Simulation summary

| compound | symmetry | system | method | remark | highest-frequency Γ mode without LO–TO splitting [cm^-1] |
|---|---|---|---|---|---|
| Hf1 La2 O7 Zr1 | Cm | at a pressure of 5 GPa | DFT-PBEsol | without LO-TO splitting | 659 |